Simulation summary

## H2KO6RbS2 in P1, uniaxial strain ∥ [001]: -3%
r²SCAN results
volume: 14 Å³/atom

## I8Pd4SeTe3 in Cm
MACE-MPA-0+D3(BJ) (machine-learned potential) results
volume: 29 Å³/atom